DFT results

K2Na2Sb2F10·3H2O (Cmcm) was studied in r2SCAN, where its formation energy equals -2.17 eV/atom.
TbDy(PO4)2 (I-4m2) was studied in r2SCAN, where its electron density of states mass equals 4.0 m_e, its effective density of conduction states at 300 K equals 2e+20 per cm³, its distance to the next conduction band equals 0.06 eV, its hole mass equals 3.1 m_e, its hole density of states mass equals 4.3 m_e and its effective density of valence states at 300 K equals 2.2e+20 per cm³.
Ni2GaSeS2 (P1) was studied in r2SCAN, where its distance to the next valence band of its spin equals 0.15 eV.
NaY(NH2)4 (Cc) was studied in r2SCAN, where its electron density of states mass equals 0.47 m_e, its effective density of conduction states at 300 K equals 8e+18 per cm³, its distance to the next conduction band equals 1.25 eV, its hole mass equals 7.2 m_e, its hole density of states mass equals 8.5 m_e and its effective density of valence states at 300 K equals 6.2e+20 per cm³.
Y3Mg3AgZn2 (P-62m) was studied in r2SCAN, where its electrons per atom (filled shells, Y 4d) equals 2.5, its band centre from the Fermi level (filled shells, Y 4d) equals -1.35 eV, its electrons per atom (filled shells, Ag 4d) equals 9.8, its band centre from the Fermi level (filled shells, Ag 4d) equals -5.36 eV, its electrons per atom (filled shells, Zn 3d) equals 9.9 and its band centre from the Fermi level (filled shells, Zn 3d) equals -7.07 eV.
Within r2SCAN+rVV10, ordered RbNaTe0.5Se0.5 (P4mm) is found to have an electron density of states mass of 0.26 m_e, an effective density of conduction states at 300 K of 3.3e+18 per cm³, a distance to the next conduction band of 1.11 eV, a hole mass of 1.6 m_e, a hole density of states mass of 4.1 m_e and an effective density of valence states at 300 K of 2.1e+20 per cm³.
Within r2SCAN, Pd5Au5In2 (C2/m) is found to have a plasma frequency of 5.67 eV, a rms Fermi velocity of 7.77 ×10⁵ m/s, a resistivity times mean free path of 13.2 ×10⁻¹⁶ Ω m², a lowest plasma frequency of 4.83 eV, a highest plasma frequency of 6.29 eV and a resistivity times mean free path along best axis of 11.1 ×10⁻¹⁶ Ω m².
Within r2SCAN, TmNiAl4 (Cmcm) is found to have an interband ε2 (0.5 eV) of 59, an interband ε2 (0.75 eV) of 41, an interband ε2 (1 eV) of 34, an interband ε2 (1.25 eV) of 32, an interband ε2 (1.5 eV) of 33 and an interband ε2 (2 eV) of 25.
Zr5PtSb3 (P63/mcm) was studied in r2SCAN, where its width of hyperbolic range equals 0.00 eV and its mean interband ε2 from 800 to 2500 nm equals 39.
Zr4Ag3Au (P4mm) was studied in r2SCAN, where its mean interband ε2 from 800 to 2500 nm equals 19.
La10Sb3Te3 (P-62m) was studied in r2SCAN+rVV10, where its net magnetic moment equals 0.00 μB/atom.
Y3UO7 (Cmcm) was studied in r2SCAN+U, where its electron mass (along c) equals 1.7 m_e, its electron mass (along b) equals 14 m_e and its electron mass (along a) equals 25 m_e.
CaMgAu4 (P6/mmm) was studied in r2SCAN, where its unscreened plasma energy of free electrons equals 7.06 eV, its least unscreened plasma energy over polarisations equals 5.26 eV, its lowest plasmon equals 3.02 eV, its width of clear window above plasmon equals 0.00 eV, its plasmonic quality −ε1/ε2 at 633 nm equals 0.98 and its sunlight absorbed by an opaque piece equals 30 %.
Within r2SCAN, ordered Sn0.5Si0.5F3 (Fm-3m) is found to have a shear modulus of 15.2 GPa, a Young's modulus of 42.1 GPa, a Poisson ratio of 0.38, a density of 3.16 g/cm³, a hydrostatic bulk modulus of 60.9 GPa and a universal anisotropy index of 14.
K3LaF7 (Cm) was studied in r2SCAN, where its formation energy equals -3.20 eV/atom.
K5Se3 (I4/m) was studied in r2SCAN+rVV10, where its electron mass (along c) equals 0.15 m_e.
LiPbNpCl6 (P-31c) was studied in r2SCAN+U, where its energy above hull equals 59 meV/atom and its density equals 4.34 g/cm³.
YCrOTe2 (C2/m) was studied in r2SCAN (remark: metallic, and in good metals electrons carry most of the heat), where its bulk over shear modulus equals 2.03, its longitudinal sound speed equals 4.16 km/s, its transverse sound speed equals 2.27 km/s, its mean sound speed equals 2.53 km/s, its Debye temperature equals 270 K and its minimum lattice thermal conductivity equals 0.62 W/(m K).
Within r2SCAN, Na(ClO2)F2 (Cmcm) is found to have a distance to the next valence band of 0.00 eV.
Within r2SCAN+rVV10, In2P2S6 (Pc) is found to have a bulk over shear modulus of 1.49, a longitudinal sound speed of 3.24 km/s, a transverse sound speed of 1.93 km/s, a mean sound speed of 2.13 km/s, a Debye temperature of 220 K and a minimum lattice thermal conductivity of 0.48 W/(m K).
CrTaO4 (Cmmm) was studied in r2SCAN+U, where its Neel temperature equals 26 K, its mean field temperature equals 42 K, its Curie Weiss temperature equals -2.6 K, its magnon bandwidth equals 13 meV, its fastest magnon speed equals 2.9 km/s and its slowest magnon speed equals 1.6 km/s.
TlMgNpBr6 (P-31c) was studied in r2SCAN+U, where its net magnetic moment equals 0.44 μB/atom.
Within HSE06, LaNiPoO6 (C2) is found to have a sizes of the largest moments within atomic spheres (Ni) of 0.89 μB.
Sc2W4Ga3C3 (C2/c) was studied in r2SCAN, where its resistivity times mean free path along worst axis equals 29.8 ×10⁻¹⁶ Ω m².